DFT results

Task: estimate the HSE06 result for an orthorhombic HfBa2OS3(010) slab (space group Immm) (film thickness 10.0 Å).
Answer: mean NN distance 2.550 Å, film thickness t from the outermost nuclear positions 8.320 Å and shortest interatomic distance 2.068 Å

Task: estimate the r2SCAN result for a tetragonal Ag4Au4Pd(001) slab (space group I4/mmm) (film thickness 8.0 Å).
Answer: mean NN distance 2.831 Å, film thickness t from the outermost nuclear positions 6.146 Å and shortest interatomic distance 2.775 Å